DFT results

## amorphous In-Zn oxide (In:Zn = 1:5), O atom (bonded to 1 In and 3 Zn; 2.40 Å from the defect) at interstitial H (charge -1; as H on metal; nearest metals Zn at 1.6 Å, Zn at 1.8 Å, Zn at 2.2 Å, Zn at 3.3 Å and Zn at 3.3 Å)
HSE06 on r²SCAN geometries results
remark: such values missed their lab check; a learned potential made the glass; usually not the lowest form at this charge; includes a lasting rearrangement of the glass
nuclear quadrupole coupling constant C_Q of ¹⁷O: 2.33 MHz

## amorphous indium gallium zinc oxide with an atomic ratio of In:Ga:Zn = 5:1:6, O atom (bonded to 3 In and 1 Zn; 3.97 Å from the defect) at interstitial H (charge +1; as a hydroxyl; nearest metals In at 2.5 Å, In at 2.6 Å, In at 2.7 Å, Ga at 2.7 Å and Zn at 3.0 Å)
DFT (r2SCAN) results
remark: such values missed their lab check; a learned potential made the glass
nuclear quadrupole coupling constant C_Q of ¹⁷O: -2.35 MHz
asymmetry parameter of the nuclear quadrupole interaction: 0.80

## amorphous Ga-Zn oxide (Ga:Zn = 1:5), O atom (bonded to 1 Ga and 3 Zn; 2.60 Å from the defect) at an O vacancy holding one H (charge +1; as H on metal; the missing O was bonded to 1 Ga and 3 Zn; nearest metals Zn at 1.9 Å, Ga at 2.0 Å, Zn at 2.0 Å, Zn at 2.4 Å and Zn at 3.1 Å)
LAK on r²SCAN geometries results
remark: such values missed their lab check; a learned potential made the glass
nuclear quadrupole coupling constant C_Q of ¹⁷O: 3.28 MHz

## amorphous In-Ga mixed oxide with a molar In-to-Ga ratio of 1:5, O atom (bonded to 1 In and 2 Ga at 1.81 to 2.05 Å), pristine structure from quench run 4
DFT (r2SCAN) results
remark: such values missed their lab check; a learned potential made the glass
nuclear quadrupole coupling constant C_Q of ¹⁷O: 6.06 MHz
asymmetry parameter of the nuclear quadrupole interaction: 0.64